Calculated properties

Hg2GeO4 (Fddd), interstitial Hg by r²SCAN+rVV10 with HSE06 band edges (remark: further charges may be stable) => emission width at 300 K (hole capture at charge 0) 0.42 eV
CaGeO3 wollastonite, germanium antisite on the calcium site, 2i Wyckoff site with reduced coordinates (0.26, 0.43, 0.71) by r²SCAN with HSE06 band edges (remark: further charges may be stable) => emission width at 300 K (hole capture at charge +1) 0.78 eV
MgBaO2 (P4/nmm, No. 129), lithium-on-magnesium substitution by r²SCAN with HSE06 band edges (remark: further charges may be stable) => emission width at 300 K (electron capture at charge 0) 0.56 eV
Ca2LaNbO6 (R3), Ti on Nb's site by r²SCAN with HSE06 band edges => emission width at 300 K (electron capture at charge 0) 0.71 eV
TmRbP4O12 (P21/c, No. 14), magnesium-on-thulium substitution by r²SCAN with HSE06 band edges (remark: further charges may be stable) => emission width at 300 K (electron capture at charge 0) 0.98 eV
Al4C2SeS (I-4, No. 82), boron-on-carbon substitution, crystallographic site 2c, frac. coords. [0, 0.5, 0.25] by r²SCAN with HSE06 band edges => emission width at 300 K (hole capture at charge -1) 0.38 eV
Sr3P4 (Fdd2, No. 43), sulfur-on-phosphorus substitution, Wyck. 16b, frac. coords. 0.09 0.17 0.99 by r²SCAN+rVV10 with HSE06 band edges => emission width at 300 K (hole capture at charge -1) 0.29 eV
alpha-V2Zn2O7, aluminum-on-zinc substitution by r²SCAN with HSE06 band edges (remark: further charges may be stable) => emission width at 300 K (hole capture at charge 0) 0.61 eV
La2SiO4Se (Pbcm), N on O's site, site 8e at 0.45 0.23 0.62 by r²SCAN with HSE06 band edges => emission width at 300 K (electron capture at charge 0) 0.55 eV
CuBaSi2P3 (P21/m, No. 11), oxygen-on-phosphorus substitution, Wyckoff position 4f (0.38, 0.55, 0.25) by r²SCAN with HSE06 band edges => emission width at 300 K (electron capture at charge 0) 0.26 eV
Al2MgO4 spinel (Fd-3m, No. 227), magnesium antisite on the aluminum site by DFT-HSE06 (remark: further charges may be stable) => emission width at 300 K (electron capture at charge 0) 0.76 eV
CaMgGe2O6 (C2/c), F on O's site, site 8f at 0.14 0.26 0.66 by r²SCAN with HSE06 band edges => emission width at 300 K (hole capture at charge -1) 0.80 eV